crystal  space group  system  method  remark  result
AlAuNiHf  P-3m1  (10-10) facet, 3.7 Å thick  DFT (r2SCAN)  -  work function φ 3.90 eV
In4Pd  P4/nbm  (001) facet, 5.8 Å thick  DFT-LDA  doubtful: it includes the strain energy of another functional's geometry  surface formation energy 0.60 J/m2
V3Mo3Sb2  R32  -  DFT (r2SCAN)  -  average DOS within approximately ±0.4 eV of the Fermi level 0.610 states/eV per atom
MoW4Nb  C2/m  (100) facet, 11.7 Å thick  r2SCAN+SOC  -  work function φ 4.32 eV
SnNi2LuLa  Cmmm  -  DFT (PBEsol)  -  average DOS within approximately ±0.4 eV of the Fermi level 0.645 states/eV per atom; mixing energy relative to La2Ni2Sn and Lu2Ni2Sn in the P4/mbm structure 26.15 meV per atom
Al4GaIn3Sb3As5  Pm  -  DFT-LDA  doubtful: it includes the strain energy of another functional's geometry  mixing energy relative to In3GaAl4Sb8 and In3GaAl4As8 in the Pm structure 18.77 meV per atom
Ru7Sc4Ge6  Im-3m  Mn-for-Ru substitution (MnRu) (6-fold site), 1 out of 14  r2SCAN+rVV10  doubtful  total spin moment per cell 1.381 μB
AgTa  Pm-3m  -  EAM (force field)  -  ΔE_mix vs. Im-3m Ta and Im-3m Ag 508.3 meV per atom
In7P3As3Sb  Imm2  neutral In vacancy defect (VIn) (site 5 of 7), 28-atom host supercell  DFT (r2SCAN)  -  average outward displacement of the defect's nearest neighbors -0.151 Å; max. displacement of host atoms 0.214 Å
Mo3NbS3Se5  Cm  Te-for-Se substitution (TeSe) (site 3 of 5), 1 out of 10  r2SCAN+D3(BJ)  -  lattice parameter a 26.17 Å; cell parameter along the b axis 3.311 Å; cell length c 5.731 Å; mean dopant–neighbour distance over the 3 closest atoms 2.698 Å; ΔV/V (per-atom volumes) 1.576 %
NiRu2B2  P4/mbm  neutral B vacancy defect (VB), 40-atom host supercell  DFT-LDA  -  average DOS within approximately ±0.4 eV of the Fermi level 0.654 states/eV per atom
beta-CdC2O4  -  Si-for-C substitution (SiC), 1 out of 8  DFT (r2SCAN)  -  ΔE_sub -1.99 eV
Ir2WV  Imma  -  DFT (PBEsol)  doubtful: the cell and its end members may not have kept one structure  mixing energy relative to VIr and WIr in the Cmmm structure 22.00 meV per atom
AuURbTe3  Cmcm  -  PET-OMat-S (machine-learned potential)  -  E_f -0.74 eV atom⁻¹
Mo5Hf5Ge6  P321  Bi-for-Ge substitution (BiGe) (next to 2 Ge, 5 Hf and 4 Mo), 1 out of 12  DFT (PBEsol)  doubtful: the average over energy may be far from the value at the Fermi level itself, and can even change the other way  average DOS within approximately ±0.4 eV of the Fermi level 0.676 states/eV per atom
AlIn3P2As2  C2  neutral As vacancy defect (VAs), 32-atom supercell, elemental reference states  r2SCAN+D4  -  E_f 3.12 eV
Ga2Cu2NiPdZr2  P-4m2  Al-for-Ga substitution (AlGa), 1 out of 8  r2SCAN+rVV10  -  average DOS within approximately ±0.4 eV of the Fermi level 0.392 states/eV per atom
La6GeP2Te3  P-1  neutral La vacancy defect (VLa) (next to 2 Ge, 1 P and 3 Te), 36-atom host supercell  SG4  doubtful: the average over energy may be far from the value at the Fermi level itself, and can even change the other way  average DOS within approximately ±0.4 eV of the Fermi level 0.376 states/eV per atom
TbLiSe2  R-3m  (11-20) facet, 4.0 Å thick  DFT (r2SCAN)  -  total magnetic moment per atom 1.50 μ_B/atom
Zn2CdSeTe2  I-4m2  neutral Se vacancy defect (VSe), 30-atom supercell, elemental reference states  DFT (PBEsol)  -  E_f 3.14 eV
Ti4InGeC2  P-6m2  -  hybrid DFT (HSE06)  -  calculated electronic band gap 0.00 eV
GaZnCoRh  F-43m  neutral Rh-on-Co antisite defect (RhCo), 32-atom supercell, elemental reference states  PET-OMat-S (machine-learned potential)  -  E_f -0.91 eV
Ti4Zr  I4/m  (100) facet, 13.1 Å thick  EAM (force field)  -  surface formation energy 1.59 J/m2
Mg4La5Al  P4/mmm  neutral Mg-on-Al antisite, 40-atom cell, from the pure elements  r2SCAN+D3(BJ)-ATM+SOC  doubtful: it includes the strain energy of another functional's geometry  E_f 0.41 eV